Simulation summary

## single N2 molecule on free-standing 1L h-BN with a triangular N-centred four-atom vacancy whose 6 edge atoms are replaced by O
HSE06-D3(BJ) on r2SCAN+rVV10 geometries results
remark: r2SCAN+rVV10 missed its lab check on the few such cases measured
adsorption energy (in its physisorption well, negative if bound): -0.136 eV

## near-interfacial dangling bond on a C atom that replaces a top-layer Si and bonds to three other C atoms in SiO2-covered polar-face 4H-SiC (model 4), 0.9 Å into the 4H-SiC from interface 1, the Si face, (0001), of 4H-SiC against SiO2, total charge 0, reaction: C• + HCl → C-Cl + H
r2SCAN + transition-state theory with a kT/h prefactor results
remark: one path at one site in one model; not checked against measurements
log10 of the zero-point-corrected forward rate per second (at 125 °C): -2.3
log10 of the zero-point-corrected forward rate per second (at 400 °C): 4.2

## Sn–O bond cleavage in Sn(CH3)(OH)2-OSn(OH)2CH3 (tin-oxo photoresist cluster model) by NH3 in aqueous solution, 3 further explicit waters, etchant at 1 mol/L, a path on which the metal first binds the new group
LC-ωPBE-D3(BJ)/SMD//B3LYP-D4 results
remark: this method missed its lab check; the metal has fewer neighbors than in many solids, so may react far more easily than its film; the metal may hold too few waters; ωB97M-V's barriers on metals are below measured ones; forms with a further bridge, which can be much lower, were left out
Gibbs energy barrier at 25 °C (largest rise from the reactants or any minimum reached first): 26.5 kJ/mol
log10 of the Eyring rate per bond in s⁻¹ (25 °C, 1 mol/L of etchant): 8.2

## the reaction CHOH* → COH* + H* on Ru(10-11)
harmonic transition-state theory on RPBE//rev-vdW-DF2 results
log10 of the backward rate constant in s⁻¹ (300 °C, per site at unit coverages): 1.9

## gaseous OsO4, name: osmium tetroxide
ωB97X-D3(BJ) results
Hirshfeld charge on the Os atom: 0.97 e
Hirshfeld charge on each O atom: -0.24 e

## Si(111) terminated with one H per outermost Si atom, etch step (*Si)GeCl3 + Cl2(g) → *SiCl + GeCl4(g) (Cl2 breaking the last Ge-Si back bond), 1.15 nm² cell
rev-vdW-DF2//r2SCAN+rVV10 results
remark: not checked against measurements
adsorption energy before reaction (negative if bound): -0.27 eV
reaction energy (from the separated reactants to the separated products): -2.33 eV

## (110)-oriented germanium with hydrogen surface termination outside the reaction site, band of the antisymmetric deformation of CH3 bonded to Si (2 modes per cell) at the reacting site after the step SiH3CH3(g) → SiH2CH3* + H* (at two bonded surface atoms (bare Ge and bare Ge)), 1.4 nm² cell
DFT (PBEsol) results
remark: the product may have lower forms
harmonic wavenumber (intensity-weighted mean): 1375 cm-1

## surface-bound CH3N on aluminum-terminated RuAl(100)
optB88-vdW//rev-vdW-DF2 results
remark: the same calculation in rev-vdW-DF2 missed its lab check
formation energy (against CH4(g), NH3(g) and H2(g)): 0.53 eV

## a bilayer of WSSe (Se-W-S from the bottom) on WSe2 midway between AbA BcB and AbA CaC stacking, sites lettered from the bottom, anions in capitals, strained to a common lattice
DFT-LDA results
remark: not checked against measurements
energy relative to AbA BcB stacking: 17.05 meV per unit cell
interlayer spacing between the facing atomic planes: 3.248 Å
electrostatic potential step (vacuum above minus below): -686.5 mV

## reaction SiOC(CH3)(CHC(CH3)(O))* → acac* + Si* on Co/Si-terminated CoSi(100), acac: acetylacetonate
optB88-vdW//rev-vdW-DF2 results
remark: the same calculation in rev-vdW-DF2 missed its lab check
activation barrier from the adsorbed reactant: 0.81 eV

## interstitial F in amorphous In-Zn oxide (In:Zn = 5:1), at a site where it rests at charge -1 as a fluoride ion, with F bonded to In at 2.11 Å, In at 2.12 Å, Fermi level at the conduction band minimum, against ½F2
r2SCAN meta-GGA results
remark: a learned potential made the glass; not checked against measurements; one site in one model
formation energy (charge -1): -2.94 eV

## supported Ni_4 cluster on bare TiN(111), Ti-terminated, unreacted with the surface
DFT (PBEsol) results
remark: the same calculation in r2SCAN+rVV10 missed its lab check; the slab's magnetism may be an artefact
energy of the heaped or upright form less the flat-lying form: 1.81 eV

## interstitial F in amorphous In-Ga oxide (In:Ga = 1:2), at a site where it rests at charge -1 as a fluoride ion, with F bonded to Ga at 1.92 Å, In at 2.14 Å, Fermi level at the conduction band minimum, against ½F2
HSE06 hybrid DFT results
remark: a learned potential made the glass; not checked against measurements; one site in one model
formation energy (charge -1): -3.41 eV

## acid hydrolysis of the Si–O bond in the SiO2 cluster model Si(OH)2F-OSiH3 by aqueous H3O⁺, no further explicit waters, etchant at 1 mol/L, associative path
LC-ωPBE-D3(BJ)/SMD//B3LYP-D4 results
remark: this method missed its lab check; with so few waters the separated reactants lie too high, so the etchant seems too reactive
Gibbs energy barrier at 25 °C (largest rise from the reactants or any minimum reached first): 84.7 kJ/mol
log10 of the Eyring rate per bond in s⁻¹ (25 °C, 1 mol/L of etchant): -2.0

## Rh2Si in Pnma, substitutional Rh on the Si sublattice paired with a single Si vacancy
PBEsol + transition-state theory with r2SCAN vibrations results
remark: the same calculation in r2SCAN missed its lab check on diffusion in compounds; a lower path may exist
log10 of the defect's own diffusion coefficient in cm²/s at 300 °C (along a): -25.1

## Mo(CH2CHCH2)(CO) on Mo(110)
rev-vdW-DF2 results
shortest bond from adsorbate Mo to surface Mo: 2.46 Å
shortest bond from adsorbate C to surface Mo: 2.15 Å
shortest bond from adsorbate H to surface Mo: 2.11 Å
shortest bond from adsorbate O to surface Mo: 2.06 Å
longest Mo-C bond length within the adsorbate: 2.45 Å
longest C-C bond length within the adsorbate: 1.50 Å

## hydroxylated wurtzite ZnO(0001), with 5.6 bridging OH per nm², reaction O-H* + O-GaMe2* → (O)2GaMe* + CH4 (later ligand exchange; following O-H* + GaMe3 → O-GaMe2* + CH4; the grafted Ga is bonded to one O and one OH of the surface), 1.08 nm² cell
transition-state theory on HSE06-D3(BJ)//r2SCAN+rVV10 results
remark: r2SCAN+rVV10 missed its lab check on barriers; may be largely strain; the polar slab has an unscreened field
log10 of the rate constant of crossing the barrier in s⁻¹ (from an intermediate, 100 °C): -2.2
log10 of the rate constant of crossing the barrier in s⁻¹ (from an intermediate, 200 °C): 0.9
log10 of the rate constant of crossing the barrier in s⁻¹ (from an intermediate, 300 °C): 2.8
log10 of the rate constant of crossing the barrier in s⁻¹ (from an intermediate, 400 °C): 4.2

## InGaZnO4 (amorphous, low density, 4.75 g/cm³), O atom (neighbours Ga at 1.83 Å (which has 4 O), Zn at 1.98 Å (4 O), In at 2.18 Å (3 O); 3.72 Å from the defect) at an O vacancy (charge 0; the missing O was bonded to 3 In; nearest metals In at 1.9 Å, In at 2.0 Å, In at 3.0 Å, Zn at 3.3 Å and In at 3.6 Å), 1 eV broadening, energy scale calibrated to ZnO's measured peak
r2SCAN with half a core hole results
remark: such values missed their lab check; a learned potential made the glass
onset of the O K-edge absorption (where the cross-section reaches 0.25 Mb): 531.20 eV
centroid of the O K-edge absorption (over 528 to 548 eV): 538.55 eV
peak energy of the O K-edge absorption (1st of 4 peaks): 534.7 eV
peak energy of the O K-edge absorption (2nd of 4 peaks): 536.0 eV
peak energy of the O K-edge absorption (3rd of 4 peaks): 538.6 eV
peak energy of the O K-edge absorption (4th of 4 peaks): 542.2 eV

## YNb6Sn6 in P6/mmm, r2SCAN structure
DFT (PBEsol) results
product ρλ of resistivity and mean free path (constant mean free path, along a): 41.2 ×10⁻¹⁶ Ω m²
product ρλ of resistivity and mean free path (constant mean free path, along c): 65.9 ×10⁻¹⁶ Ω m²
product ρλ of resistivity and mean free path (constant mean free path, from the conductivity's mean over directions): 47.1 ×10⁻¹⁶ Ω m²

## the gas-phase reaction Mo(C6H6)(CO)3 → Mo(C6H6)(CO)2 + CO
a collision-limit estimate on ωB97M(2)//PBE0-D3(BJ) with Lindemann falloff results
remark: not checked against measurements
log10 of an upper bound on the rate constant in s⁻¹ (300 °C, in 100 Pa of N2): -1.3

## P2O5-SiO2 glass with an atomic ratio Si:P of 8:1 (model composition Si32P4O74), reaction P-O + H2O → P-OH + H-O of one molecule with one P-O bond, mean over 3 typical bonds
r2SCAN+rVV10 results
remark: barely checked against measurements; the glass is a bond-switching model; probably about 0.2 eV too low, to judge by coupled cluster on molecules; the H passes by way of another atom; at some sites a higher saddle may lie on the way; at some sites it includes the molecule's move from another atom, where it may react more easily
activation barrier (from the molecule's lowest state beside the bond): 1.76 eV

## aluminum nitride in P6_3mc, wurtzite structure, in shear on (0001) along [1-100], other stresses relaxed
r2SCAN meta-GGA results
strain energy (at 21% shear strain): 156.8 meV/atom
strain energy (at 24.5% shear strain): 205.0 meV/atom
strain energy (at 28% shear strain): 255.3 meV/atom
strain energy (at 31.5% shear strain): 305.9 meV/atom
strain energy (at 35% shear strain): 352.1 meV/atom

## electron ionization of gaseous Mn(CO)4 with neutral loss of Mn(CO)3 to leave CO⁺ and 2 free electrons
r2SCAN-D4//ωB97X-D3(BJ) results
remark: not checked against measurements; the double hybrid and the other functionals disagree; a ground state's spin is unsure
thermochemical threshold energy at 0 K: 15.50 eV

## beta-gallium oxide, Zr incorporated on the Ga sublattice, octahedral Ga site, charge +1, no free-carrier scattering, 1e20 defects/cm³, averaged over directions
PBEsol (partly with r2SCAN force constants) + T-matrix and Boltzmann transport results
remark: the same calculation in r2SCAN missed its lab check on dopants that give free carriers; the defect's scattering is probably a little low; probably a little high, from the phonon mesh
reduction of the lattice thermal conductivity at 300 K: 14 %
added thermal resistivity at 300 K: 9.9 m K/kW